DFT results

With r2SCAN, we obtain for ZrNbRu2Si2 (Pm) a V/N of 15.3 Å^3/atom.
With rev-vdW-DF2, we obtain for WMoO6 (Pm, no. 6) (biaxial ε∥ = +2%, (001) plane) (remark: doubtful) a harmonic mean of the directional hole effective masses of 1.890 m0.